DFT results

Task: estimate the r²SCAN result for Re substituting for Si in Ta2Si in I4/mcm (1 in 8).
Answer: lattice constant a 6.213 Å, lattice constant c 5.066 Å, mean distance from the doped site to its 10 nearest neighbours 2.635 Å and change in volume per atom 1.777 %

Q: What does r2SCAN+D3(BJ) give for Bi substituting for Se (next to 1 Se) in AsSe2 in C2/m (1 in 24)?
A: The lattice constant a is 15.22 Å, the lattice constant b is 3.855 Å, the lattice constant c is 5.718 Å, the mean distance from the doped site to its nearest neighbour is 2.678 Å and the change in volume per atom is 1.238 %.

Task: estimate the PBEsol result for a silver atom occupying a copper lattice site (Ag_Cu) in cubic LaNi4Cu in F-43m, cubic (1-in-4 replacement).
Answer: lattice constant a 6.930 Å, mean distance from the doped site to its 16 nearest neighbours 2.927 Å and change in volume per atom 1.254 %

Q: What does HSE06 give for a nickel atom occupying a tantalum lattice site (Ni_Ta) (site 1 of 2) in triclinic bismuth orthotantalate (1-in-4 replacement)?
A: The lattice constant a is 5.448 Å, the lattice constant b is 7.562 Å, the lattice constant c is 7.677 Å, the mean distance from the doped site to its 6 nearest neighbours is 1.878 Å and the change in volume per atom is -5.806 %.

Task: estimate the r²SCAN result for hexagonal AgGa3Al in P6_3mc, hexagonal.
Answer: lattice constant a 2.971 Å and lattice constant c 22.21 Å

Q: What does r²SCAN give for δ-AuSn in P63/mmc?
A: The lattice constant a is 4.361 Å, the lattice constant c is 5.598 Å, the density is 11.37 g/cm³, the mean distance to the nearest neighbour is 2.840 Å and the mean distance from Au to its 8 nearest neighbours is 2.860 Å.
Experiment gives AuSn (P63/mmc) a = 4.32, c = 5.52 Å (NiAs type) and a density of 11.74 g/cm³ (δ, NiAs type).

Q: What does HSE06 give for a silver atom occupying an aluminum lattice site (Ag_Al) (4-fold site) in sillimanite (Al2SiO5) (1-in-16 replacement)?
A: The lattice constant a is 7.622 Å, the lattice constant b is 5.772 Å, the lattice constant c is 7.607 Å, the mean distance from the doped site to its 4 nearest neighbours is 2.042 Å and the change in volume per atom is 0.690 %.

Q: What does PBEsol give for V substituting for Mn in MnRhCoGa in F-43m (1 in 8)?
A: The lattice constant a is 5.829 Å, the mean distance from the doped site to its 8 nearest neighbours is 2.490 Å and the change in volume per atom is 0.425 %.